Simulation summary

Mg3Mn2C5N10 (space group C2/m) was studied in r2SCAN+rVV10, where its energy of the next band above the CBM at the same k-point, relative to the CBM equals 0.15 eV, its minimum splitting between the top two valence bands near the VBM equals 0.00 eV, its effective hole mass mh* along the direction of smallest mass equals 0.77 m0, its largest principal effective mass of holes equals 16.21 m0, its depth of the highest opposite-spin valence state below the valence band maximum equals 0.00 eV and its energy separation to the next band at the valence band maximum equals 0.02 eV. Pt3Sc2Sm3(11-22) surface (space group P63/mcm) was studied in r²SCAN, where its E_vac − EF equals 3.20 eV. Within r²SCAN, neutral V_Se in Sr5NaGeSe5 (space group Pm) is found to have a vacancy-induced change in total magnetic moment of 0.00 μ_B. MnHfAs2 (space group P3m1) was studied in r²SCAN, where its formation energy per atom equals -0.70 eV per atom. HgTa14Te2Se2 (space group P-4m2) was studied in r2SCAN+rVV10, where its mean specific surface energy of the Wulff polyhedron equals 0.49 J m⁻², its fraction of the Wulff shape covered by the predominant {hkl} family equals 81 %, its equilibrium morphology flatness equals 8.32, its equilibrium crystal shape (ECS) elongation equals 1 and its Wadell sphericity of the Wulff polyhedron equals 0.48. (NH4)3Ti4O6F7 (space group C2) was studied in HSE, where its calculated min. direct gap equals 4.28 eV. Within r²SCAN, GaZn2MgLiO5 (space group C2) is found to have an atomic volume of 11.4 Å³ per atom. Within HSE, GaZnMgS3Cl (space group P2/c) is found to have a calculated min. direct gap of 3.91 eV, a volumetric mass density of 3.09 g/cm³ and an energy above the convex hull of competing phases of 35 meV/atom. InHg2Ca (space group Fm-3m) was studied in r2SCAN+rVV10, where its volumetric mass density equals 9.71 g/cm³, its energy above the convex hull of competing phases equals -3 meV/atom, its cohesive energy Ec equals 2.05 eV per atom and its D(EF) equals 0.41 per eV per atom. The (20-1) surface of Ca3AgSi3 (space group C2/m) was studied in r²SCAN (remark: on (20−1), next to Ca and Si), where its N2 dissociation barrier starting from the gas-phase molecule at the r2SCAN level equals 0.90 eV and its EFS(N2 dissociation, adjacent fragments, r²SCAN) equals -1.42 eV. Within r²SCAN, HfYB4(10-13) surface (space group P6/mmm) is found to have an E_vac − EF of 3.10 eV. Within r²SCAN, Nb2Sc6C7 (space group P4332) is found to have a volumetric mass density of 4.51 g/cm³, an energy above the convex hull of competing phases of 44 meV/atom, a cohesive energy Ec of 6.68 eV per atom and a D(EF) of 0.06 per eV per atom.